Calculated properties

DFT (LDA) predicts that Ca₂MnSe₃ (space group Cmcm) (FM ordering) (remark: doubtful: it includes the strain energy of another functional's geometry) has a heat of formation of -1.29 eV atom⁻¹.
DFT-r2SCAN predicts that Fr₂PdF₅ (space group P4/mmm) ((001) in-plane biaxial strain of +0.5%) has a strain component in the direction normal to (001) of -0.180 %.
DFT-PBEsol gives Ge₃ZrO₈ (space group P4̄2m) a crystal density of 6.022 g/cc, an avg. NN distance r_NN of 1.838 Å, a cell parameter a of 4.709 Å, a lattice constant c of 5.435 Å and an average of the 4 shortest interatomic distances from the Ge site of 1.832 Å.
vdW-DF2 gives C₁₆H₁₁BrO (space group P2₁/c) (external pressure of 3 GPa) a theoretical smallest direct gap of 1.806 eV.
DFT-r2SCAN gives IrTl₂AsO₈ (space group Cmmm) a mean atomic volume of 12.4 Å^3/atom.
DFT-HSE06 gives PbHg₃SSe₃ (space group P3m1) ((0001) in-plane biaxial strain of -3%) a strain component in the direction normal to (0001) of 2.582 %.
DFT-HSE06 predicts that Fe2Pd2Ni5 (space group C2/m) (+1.5% biaxial strain in the (010) plane) has a D(E) averaged from about 0.2 eV below to about 0.2 eV above E_F of 0.340 states/eV per atom, a spin polarization P close to the Fermi level of -40.85 % and a highest spin magnetic moment among all atomic sites of 3.473 μB.
rVV10 predicts that C₁₂H₁₆Cl₂CuN₄O₈ (space group P1̄) has a heat of formation of -0.17 eV atom⁻¹.
DFT-r2SCAN gives Ga₂In₄AsSb₅ (space group Pmm2) a Debye temperature Θ_D from the average sound velocity of 225.1 K.
DFT-PBEsol gives Nb₃VO₆ (space group P6₃22) a net magnetic moment μ of 0.20 μB per atom.
PET-OMAD-S (machine-learned potential) predicts that Be₈CoIrAl₂ (space group P4̄m2) (ε_[100] = -0.5%, uniaxial) has a mean atomic volume of 9.1 Å^3/atom.
DFT-PBEsol predicts that AgRbSn₂O₃ (space group R3̄m) has a mean atomic volume of 19.8 Å^3/atom.
DFT-PBEsol predicts that wurtzite cadmium oxide (space group P6₃mc) (+2% [112̄0] uniaxial strain, lateral dimensions fixed) has a theoretical energy gap of 0.00 eV. Experimentally, unstrained CdO (rock-salt, Fm-3m) has a band gap of 0.8 eV (298 K, indirect).
MACE-MPA-0 (machine-learned potential) gives Fe₂Co₂Cu₅Au₃ (space group Cm) a mean atomic volume of 13.6 Å^3/atom.
DFT-r2SCAN predicts that TaRuN (space group P4/nmm) has a crystal density of 13.66 g/cc, an avg. NN distance r_NN of 2.138 Å, a cell parameter a of 3.010 Å, a lattice constant c of 7.945 Å and an average distance from the Ru site to the atoms in its nearest-neighbour shell of 2.125 Å.
rev-vdW-DF2 predicts that Sn3TiTeSe7 (space group Cm) has a heat of formation of -0.45 eV atom⁻¹.
DFT-r2SCAN predicts that MgHg₂F₆ (space group P3̄1m) has a mean atomic volume of 13.9 Å^3/atom.
vdW-DF2 gives GaAl₂B₅N₈ (space group P3m1) a D(E) averaged from about 0.4 eV below to about 0.4 eV above E_F of 0.094 states/eV per atom.
SCAN+rVV10 predicts that TeS₃O₈ (space group C2) has a hole eff. mass (directional harmonic avg.) of 3.481 m₀.
evGW0@r2SCAN predicts that Na₂H₄ScO₄Cl (space group P4/nmm) has a theoretical smallest direct gap of 7.596 eV.
DFT-HSE06 gives Hg₂Pb₄SeTe₅ (space group P3m1) a theoretical smallest direct gap of 0.806 eV.
DFT-r2SCAN predicts that ordered Nb₂Al₀.₅Ga₀.₅ (space group Cmmm) has a D(E) averaged from about 0.2 eV below to about 0.2 eV above E_F of 0.980 states/eV per atom.
Stillinger-Weber (force field) gives Zn₃Hg₂S₄Te (space group Imm2) a bulk modulus B of 79 GPa.
DD-PBE0 predicts that ordered Hf₀.₅Zr₀.₅O₂ (space group Cmmm) has a theoretical energy gap of 5.63 eV.
DFT-HSE06 predicts that La₄MnPdN₄ (space group Cmmm) has a net magnetic moment μ of 0.38 μB per atom.
MACE-MPA-0+D3(BJ) (machine-learned potential) predicts that Pb₃Zn₂S₄Se (space group R3m) has a mean atomic volume of 22.7 Å^3/atom.
DFT-r2SCAN gives CoGaAl (space group P4₂/mmc) (ε_[001] = +2%, uniaxial) a mean atomic volume of 14.7 Å^3/atom.
WC predicts that Y₃Rh₂PdIn₃ (space group P6̄2m) has a theoretical energy gap of 0.00 eV.
AM05 predicts that Rb₂SnBr₂I₂ (space group I4/mmm) (constrained to the Rb₂GeBr₂I₂ lattice) has an electron effective mass m* of 0.10 m₀.
DFT-r2SCAN gives KV₂S₂O (space group P4/mmm) ((001) in-plane biaxial strain of +1.6%) a D(E) averaged from about 0.4 eV below to about 0.4 eV above E_F of 0.315 states/eV per atom, a highest spin magnetic moment among all atomic sites of 1.768 μB, an energy relative to the unstrained structure of 6.965 meV/atom and an average in-plane normal stress (+ tensile, − compressive) of 3.764 GPa.
WC predicts that Y3RhAgPdGa3 (space group P-6) (-0.75% uniaxial strain along [11-20]) has a D(E) averaged from about 0.2 eV below to about 0.2 eV above E_F of 0.812 states/eV per atom.
DFT-PBEsol gives YNiO₃ (yttrium nickelate) (space group Pnma) a net magnetic moment μ of 0.14 μB per atom.